Q: What does HSE06+BSE give for AsNF2 (Cmc2_1)?
A: The binding energy E_bind of the lowest momentum-direct exciton is 1.763 eV, the lowest optically allowed excitonic transition energy is 4.229 eV and the n_BSE(589 nm) is 1.776.

Q: What does DFT-r2SCAN give for In substituting for Sn in paolovite (Pd2Sn) (1 in 8)?
A: The unit-cell parameter a is 5.709 angstrom, the lattice parameter b is 4.310 angstrom, the cell parameter along the c axis is 8.179 angstrom, the average distance from the dopant site to its 10 nearest neighbors is 2.811 angstrom and the change in average atomic volume is -0.203 %.

Task: estimate the DFT-HSE06 result for a (010) slab of Ga3Al2NP4 (Cm) (3.7 Å film).
Answer: E_surf 0.62 J/m2

Task: estimate the r2SCAN+D3(BJ)-ATM result for D03 Cu3Al.
Answer: D(E) averaged from about 0.4 eV below to about 0.4 eV above EF 0.262 states/eV per atom

Q: What does DFT-PBEsol give for Ga3FeN4 (P-43m) (remark: not the ground state)?
A: The polycrystalline P-wave velocity is 7.139 km/s, the polycrystalline shear wave velocity is 3.832 km/s and the Debye characteristic temperature from elastic data is 565.8 K.

Task: estimate the HSE03 result for a neutral Sb-on-Ni antisite in CaNiSb2 (P4/nmm) (32-atom cell).
Answer: D(E) averaged from about 0.4 eV below to about 0.4 eV above EF 0.401 states/eV per atom

Task: estimate the PET-OMAD-S (machine-learned potential) result for a sheet of V3S2 (I4/mmm) (1 layer) (remark: doubtful: it includes the strain energy of another functional's geometry).
Answer: ΔEf -0.85 eV per atom

Task: estimate the DFT-PBEsol result for Ca4Pt2Pd (R-3m).
Answer: B0 58 GPa

Q: What does DFT-r2SCAN give for Cs2CaMgBi2 (P-4m2)?
A: The directional harmonic mean hole mass ⟨1/mh*⟩⁻¹ is 0.728 m_0.

Q: What does SevenNet-l3i5 (machine-learned potential) give for a (100) slab of VAu3 (P4/nmm) (9.3 Å film)?
A: The E_surf is 1.21 J/m2.

Q: What does DFT (LDA) give for a neutral Cd vacancy in CdO (Pm-3n) (24-atom cell, Cd-rich) (remark: doubtful: it includes the strain energy of another functional's geometry)?
A: The defect formation energy is 4.84 eV.

Q: What does WC give for a (001) slab of TaNi (P4/nmm) (11.5 Å film) (remark: doubtful: it includes the strain energy of another functional's geometry)?
A: The E_surf is 3.79 J/m2.

Task: estimate the DFT-HSE06 result for a (110) slab of TaPt (P4/nmm) (9.4 Å film).
Answer: computed band gap 0.00 eV
When bulk TaPt (phase not stated) is measured, the band gap is 0 eV (a metal, no gap).

Task: estimate the SG4 result for the (110) surface of AgBiSF2 (Cmcm) (11.0 Å film).
Answer: E_vac − E_CBM 3.12 eV

Q: What does optB88-vdW give for HfB (Cmcm)?
A: The D(E) averaged from about 0.2 eV below to about 0.2 eV above EF is 0.523 states/eV per atom and the average Fermi velocity is 4.267 10⁵ m/s.

Task: estimate the r2SCAN+SOC result for a neutral P monovacancy (site 4 of 4) in InAl2BP4 (Pm) (32-atom cell, from the pure elements) (remark: doubtful: it includes the strain energy of another functional's geometry).
Answer: defect formation energy 2.04 eV

Task: estimate the mBEEF result for a neutral Ca vacancy in BaCa2P2 (P-3m1) (45-atom cell).
Answer: cell spin magnetic moment 2 Bohr magnetons and maximum atom-resolved spin moment 0.221 Bohr magnetons

Task: estimate the DFT-HSE06 result for SrSc4Zn5 (P4/mmm) (remark: doubtful: it includes the strain energy of another functional's geometry).
Answer: ΔEf -0.31 eV per atom

Task: estimate the BEEF-vdW result for a neutral S monovacancy (site 2 of 2) in Pt3TeS2Se3 (Cm) (27-atom cell, from the pure elements) (remark: doubtful: it includes the strain energy of another functional's geometry).
Answer: defect formation energy 1.11 eV

Q: What does r2SCAN+SOC give for As substituting for Ge in YCoRuGe2 (I-4m2) (25% As)?
A: The D(E) averaged from about 0.4 eV below to about 0.4 eV above EF is 0.419 states/eV per atom.

Task: estimate the SCAN+rVV10 result for a two-dimensional (2D) nanosheet of PdSnSe4 (C2/m) (1 layer).
Answer: ionization potential (IP) 5.88 eV

Task: estimate the DFT-PBEsol result for AgCuSn (F-43m).
Answer: B0 93 GPa

Task: estimate the DFT-r2SCAN result for a (001) slab of VP4 (C2/m) (4.9 Å film).
Answer: D(E) averaged from about 0.2 eV below to about 0.2 eV above EF 0.767 states/eV per atom

Task: estimate the DFT-r2SCAN result for In4SbP3 (P-43m).
Answer: directional harmonic mean hole mass ⟨1/mh*⟩⁻¹ 0.091 m_0, Hill shear modulus 30.47 GPa, Young's modulus (Voigt–Reuss–Hill average) 78.31 GPa, alloy formation enthalpy from the F-43m parent compounds InP and InSb 45.67 meV atom⁻¹, Poisson's ratio (Hill) 0.285 and Vickers hardness predicted by an empirical model 4.600 GPa